| formula | symmetry | system | theory | remark | result |
|---|---|---|---|---|---|
| NaGeSb(10-10) surface | P6_3mc, #186 | 13.9 Å film | DFT-r2SCAN | doubtful: it includes the strain energy of another functional's geometry | surface energy σ 0.73 J m-2 |
| CaPb2SnTe4 | P2/m | neutral Te vacancy (next to 1 Ca, 3 Pb and 2 Sn), 32-atom cell, from the pure elements | MACE-MPA-0 (machine-learned potential) | - | ΔE_f 1.90 eV |
| PdSi7O16 | P1, #1 | far pair | DFT-r2SCAN | - | minimum Pd–Pd separation 5.093 Å |
| MgCo2B2(100) surface | I4/mmm, #139 | 5.1 Å film | DFT (LDA) | - | average DOS within approximately ±0.2 eV of the Fermi level 0.498 states/eV per atom |